Compound & Symmetry & Case & Method & Remark & Result \\
\hline
monoclinic GdSiO & C2/m, monoclinic & -2% uniaxial strain parallel to [11-20] & r2SCAN & - & calculated band gap 0.72 eV \\
Na2InGaSe4 & I-42m & - & LDA & without LO-TO splitting & top optical phonon 266 cm⁻¹ \\